{"compound": "YNiSn", "space_group": "P31m, #157", "system": "Al_{Sn}, 1 in 9", "method": "r²SCAN", "unit-cell edge length a [Å]": 7.213, "cell length c [Å]": 3.916, "average distance from the dopant site to its 4 nearest neighbors [Å]": 2.662, "relative change in volume per atom [%]": -1.045}
{"compound": "LaNiN", "space_group": "P42/mmc", "method": "r²SCAN", "unit-cell edge length a [Å]": 3.691, "cell length c [Å]": 7.243}
{"compound": "CrRhPtPd", "space_group": "P4mm", "system": "V substituting for Cr, 1 in 8", "method": "PBEsol", "unit-cell edge length a [Å]": 2.685, "cell length c [Å]": 7.604, "average distance from the dopant site to its 12 nearest neighbors [Å]": 2.633, "relative change in volume per atom [%]": 0.276}
{"compound": "stannite Cu₂ZnGeS₄", "system": "Co_{Ge}, 1 in 4", "method": "r²SCAN", "unit-cell edge length a [Å]": 5.269, "cell length c [Å]": 10.60, "average distance from the dopant site to its 4 nearest neighbors [Å]": 2.221, "relative change in volume per atom [%]": -0.676}